When LaNaTe2O6 (C2/c) is calculated with r²SCAN, the 5d orbital population per La atom (occupied states) is 1.1, the occupied La 5d band center relative to the valence band maximum is -3.50 eV, the 4f orbital population per La atom (occupied states) is 0.2, the occupied La 4f band center relative to the valence band maximum is -2.51 eV, the 5s orbital population per Te atom (occupied states) is 1.3 and the occupied Te 5s band center relative to the valence band maximum is -8.49 eV.
We ran r²SCAN on Zn3CuNi5 (P-62m) and found that its interband imaginary permittivity ε″ at 0.5 eV is 51, its interband imaginary permittivity ε″ at 0.75 eV is 45, its interband imaginary permittivity ε″ at 1 eV is 33, its interband imaginary permittivity ε″ at 1.25 eV is 29, its interband imaginary permittivity ε″ at 1.5 eV is 25 and its interband imaginary permittivity ε″ at 2 eV is 15.
We ran r²SCAN on Zn5Ti3 (I4/mmm) and found that its μ_0M is 0.090 T and its electron spin polarisation at ε_F is -23 %.
When the 121Sb Mössbauer spectrum of Ag6InSb (P-6m2) is calculated with r²SCAN, the Sb Mössbauer isomer shift with respect to InSb is -1.70 mm/s, the Sb Mössbauer quadrupole coupling constant e²qQ is 2.63 mm/s, the electric field gradient (EFG) V_zz at antimony nuclei is -6.00 ×10²¹ V/m² and the η_Q(Sb) is 0.00.
We ran r²SCAN on TaMnPd14 (P4/mmm) and found that its absolute value of the spin moment μ_S at the Mn site (SOC included) is 4.18 Bohr magnetons and its net spin magnetisation including spin-orbit coupling is 5.15 μB per formula unit.
When Au4Sn (C2/m) is calculated with r²SCAN, the density of states at the Fermi energy is 0.28 per eV per atom.
We ran r2SCAN+rVV10 on GaYRb2Cl6 (R-3) and found that its electric field gradient (EFG) V_zz at gallium nuclei is 1.03 ×10²¹ V/m², its η_Q(Ga) is 0.00, its Ga quadrupolar coupling constant C_Q (absolute value) is 4.26 MHz, its frequency of the uppermost Ga NQR line is 2.13 MHz, its electric field gradient (EFG) V_zz at chlorine nuclei is 4.13 ×10²¹ V/m² and its η_Q(Cl) is 0.16.
When Ti2Sc2N3 (C2/m) is calculated with r²SCAN, the stiffness coefficient c46 is 2.8 GPa.